Crystal & Space group & Case & Functional & Remark & Result \\
\hline
gas-phase dissociative ionization e⁻ + GeMeBr2 → GeBr2⁺ + CH3 + 2 e⁻ & - & - & B2GP-PLYP-D3(BJ)//ωB97X-D3(BJ) & not checked against measurements & thermodynamic threshold energy at 0 K 10.87 eV \\
gaseous BMe2Cl & - & name: chlorodimethylborane & ωB97M-V//ωB97X-D3(BJ) & - & weight of Cl-centered 3p orbitals in the vertical-ionization hole orbital 58 %; weight of C-centered 2p orbitals in the vertical-ionization hole orbital 30 %; rms radius of the hole orbital for vertical ionization 1.8 Å \\
pair of neutral Zn and La atoms in vacuum & - & sign convention: + for a positive La end, state: lowest found & scalar-relativistic r2SCAN & - & dipole moment function μ(R) at R = 0.7 Å 2.19 D; dipole moment function μ(R) at R = 0.8 Å 1.96 D; dipole moment function μ(R) at R = 0.9 Å 2.85 D; dipole moment function μ(R) at R = 1 Å 3.95 D; dipole moment function μ(R) at R = 1.1 Å 4.93 D; dipole moment function μ(R) at R = 1.2 Å 5.68 D \\
bare anatase TiO2(101) & - & etch step SF4(g) → F (on 1 Ti) + SF3 (on 1 O) (SF4 breaking its S-F bond), 1.16 nm² cell & rev-vdW-DF2//r2SCAN+rVV10 & not checked against measurements & ΔE_ads prior to reaction (< 0 when bound) -0.95 eV; energy change on forming the product from the separated reactants -0.91 eV \\
bare Mo(110) & - & reaction MoCl5 → MoCl5* (between the inhibitors) at a full inhibitor layer of 1-hexyne (bound by BuCCH → C6H9* + ½ H2; 5.9 per nm²), less one molecule per cell,, 1.54 nm² cell, gas at 10 Pa & transition-state theory on r2SCAN+rVV10 & not checked against measurements; from a constrained structure, not a true saddle; the adsorbed precursor is ionized, so this holds only at about one per cell; the top may be a constrained point on the way into the layer; with estimated vibrations & log10(A / s⁻¹) for the reaction from the adsorbed state at 400 °C 12.2; log k (base 10, k in s⁻¹) for the surface reaction from the adsorbed state at 400 °C 7.4 \\
Rh & Fm-3m & freestanding [100]-oriented nanowire, 0.98 nm in diameter,, temperature 300 K, axial current flow, 21 atoms in the 1D unit cell & PBEsol on rescaled r2SCAN geometries & not checked against measurements; functionals differ widely on its moments & conductance in the ballistic limit 10.6 G₀; area-specific ballistic conductance G_bal/A 1.09 ×10¹⁵ S/m²; ratio of ballistic conductance per cross-sectional area to that of the bulk 0.456; fraction of bulk conductivity at the same constant scattering time 0.169 \\
a-WO3 with 4.1 OH/nm² (W native oxide model) & - & reaction OH* + BuPO3H2 → O2P(OH)Bu* + H2O (BuPO3H2 = butylphosphonic acid), 1.46 nm² supercell & optB88-vdW//r2SCAN+rVV10 & not checked against measurements; one patch of a glass that a learned potential made & reaction energy from the separated reactants to the separated products -1.28 eV \\
bare (0001) face of beta-Si3N4 & - & surface N atom (bonded to 2 Si, and to Si of the adsorbate; 0.1 Å below the adsorbate-free surface's top heavy atom) beside reacted SiMe3(NMe2) (split into C4H11NSi (on N and Si), H (on N) and CH3 (on Si)), adsorption density 0.67 nm⁻² & r2SCAN on r2SCAN+rVV10 geometries & the surface is metastable, as it has a lower form; other products may be lower & Q_Bader of N (ground state) -2.28 e; Bader charge of N with the core hole (hole charge included) -1.71 e \\
MoSi2 & I4/mmm & Sn diffusion by exchange with a vacancy, on the Si sublattice, in a pair with one Si vacancy & PBEsol on r2SCAN geometries & not checked against measurements; activation energies built on it missed their lab check & barrier to migration parallel to the (001) plane 0.85 eV; upper-bound activation energy for migration in three dimensions 1.70 eV; energy of the highest solute–vacancy exchange transition state above the lowest-energy solute–vacancy pair 0.51 eV \\
InGaZnO4 (amorphous, quench rate = 3 K/ps) & - & O atom (bonded to 1 In and 2 Ga at 1.84 to 2.28 Å), quenched structure 5, no defects & r²SCAN & such values missed their lab check; a learned potential made the glass & ¹⁷O QCC (C_Q) 4.50 MHz; electric field gradient asymmetry parameter 0.40 \\
gas-phase oxygen atom transfer (OAT) reaction of RuO4 with CO forming RuO3 and CO2 & - & - & PW6B95-D3(BJ)//ωB97X-D3(BJ) & the same calculation in ωB97M-V missed its lab check on transition metals' reaction enthalpies & H(products) − H(reactants) at 298 K -195.2 kJ/mol \\
amorphous SiOC (9 at.% C, no H, modeled as Si42C10O64) & - & reaction Si-C + NH3 → Si-NH2 + H-C of one molecule with one Si-C bond, at one 1.96 Å bond picked for a low product, with the attacked Si bonded to 3 O and 1 C, and the leaving C to 4 Si at angles of 105°, 106° and 127° to the bond & r2SCAN+rVV10 & the glass is a bond-switching model; the highest of 3 saddles; a higher saddle may lie on the way & calculated supercell bandgap at the Γ point in the transition state 3.60 eV \\
solid Cu(C8H14NO)2 (C8H14NO has SMILES CC([O-])=CC(C)=NC(C)C) & - & molecular crystal, space group C2/c, Z = 2 in the primitive cell & r2SCAN-D4//rev-vdW-DF2 & the same calculation in rev-vdW-DF2 missed its lab check on differences between like compounds; melting and decomposition are ignored; this method overstates metal-organics' vapor pressures, on average over tenfold & decimal logarithm of the saturated vapour pressure in Pa at 25 °C -2.3; decimal logarithm of the saturated vapour pressure in Pa at 100 °C 1.6; decimal logarithm of the saturated vapour pressure in Pa at 150 °C 3.4; decimal logarithm of the saturated vapour pressure in Pa at 200 °C 4.8; subl. temp. (VP = 1 mmHg) 386 K \\
reaction Rh(CH3CH(CH2)CH3)(PF3)2* → Rh(CH3C(CH2)CH3)(PF3)2* + H* on Al/Rh-terminated RhAl(110) & - & - & harmonic transition-state theory on RPBE//rev-vdW-DF2 & further bonds break past the saddle & log10 of the forward rate coefficient in s⁻¹ at 200 °C 8.8; log10 of the forward rate coefficient in s⁻¹ at 300 °C 9.7; log10 of the forward rate coefficient in s⁻¹ at 400 °C 10.3 \\
the gas-phase dissociation GeMe2(NMe2) → GeMe(NMe2) + CH3 & - & - & PBE0-D3(BJ)//ωB97X-D3(BJ) & not checked against measurements & BDE at 0 K 1.52 eV \\
Si(100)-(2×1):H with one H per dimer atom & - & reaction PH3 → PH2* + H* (opening one of the surface's Si-Si bonds), 1.18 nm² supercell & ωB97M-V//r2SCAN+rVV10 & r2SCAN+rVV10 missed its lab check on barriers & activation barrier from the adsorbed state 1.81 eV; energy of the transition state with respect to the separated reactants 1.52 eV \\